First-principles data

At the LDA level, Mn₁₂Cu₁₁AuGa₁₂ (space group P6̄2m, hexagonal) shows an electronic density of states near the Fermi level (within about 0.4 eV) of 0.629 states/eV per atom, a degree of spin polarisation around E_F of -32.45 % and a largest atomic spin magnetic moment of 2.687 μ_B.

At the HSE06 level, CaNi₅Al₇ (space group Imm2, orthorhombic) shows an electronic density of states near the Fermi level (within about 0.4 eV) of 0.330 states/eV per atom.

At the HSE12s level, Pd on the Cu site (site 3 of 3) in Y₄CoCu₃ (space group Pmm2, orthorhombic) (1/12 substitution) shows an electronic density of states near the Fermi level (within about 0.4 eV) of 0.672 states/eV per atom.

At the r²SCAN+SOC level, Ni on the Zn site (site 3 of 3) in MgLa₂Zn₄Si₃ (space group P4̄m2, tetragonal) (6.25% Ni doping) shows an electronic density of states near the Fermi level (within about 0.4 eV) of 0.255 states/eV per atom.

At the PBEsol level, Zr5In3 (space group P63/mcm) shows an electronic density of states near the Fermi level (within about 0.4 eV) of 0.998 states/eV per atom.

According to HISS, a neutral Zn-on-Pt antisite in PtCu₃Zn₄ (space group Pmma, orthorhombic) (calculated in a cell of 32 atoms) has an electronic density of states near the Fermi level (within about 0.4 eV) of 0.215 states/eV per atom.

At the optB88-vdW level, TaCoTe2 (space group P21/c) shows an electronic density of states near the Fermi level (within about 0.4 eV) of 0.715 states/eV per atom.

According to r2SCAN, CaAg₅F₈ (space group I4̄, tetragonal) has an electronic density of states near the Fermi level (within about 0.4 eV) of 0.452 states/eV per atom.